Computed values

β-Si3N4 (P63/m), Rh on Si's site, charge +1, no free-carrier scattering, 1e20 defects/cm³ by r2SCAN + T-matrix and Boltzmann transport (remark: this method missed its lab check on dopants that give free carriers; the defect's scattering is probably a little low; this method makes the pure crystal's conductivity far too high) → mode-averaged phonon-defect scattering rate at ν = 2 THz 4.7 ns⁻¹, mode-averaged phonon-defect scattering rate at ν = 3 THz 150 ns⁻¹, mode-averaged phonon-defect scattering rate at ν = 4 THz 380 ns⁻¹, mode-averaged phonon-defect scattering rate at ν = 6 THz 150 ns⁻¹, mode-averaged phonon-defect scattering rate at ν = 8 THz 160 ns⁻¹, mode-averaged phonon-defect scattering rate at ν = 12 THz 140 ns⁻¹
indium gallium zinc oxide (ZnInGaO4) (R3m), Gd_Ga, ordered structure, neutral charge state, defect concentration 1×10²⁰ cm⁻³ by r2SCAN + T-matrix and Boltzmann transport (remark: this method missed its lab check; the real, disordered material conducts heat much less well) → mode-averaged phonon-defect scattering rate at ν = 0.5 THz 0.017 ns⁻¹, mode-averaged phonon-defect scattering rate at ν = 1 THz 0.38 ns⁻¹, mode-averaged phonon-defect scattering rate at ν = 1.5 THz 3.8 ns⁻¹, mode-averaged phonon-defect scattering rate at ν = 2 THz 43 ns⁻¹, mode-averaged phonon-defect scattering rate at ν = 3 THz 61 ns⁻¹, mode-averaged phonon-defect scattering rate at ν = 4 THz 31 ns⁻¹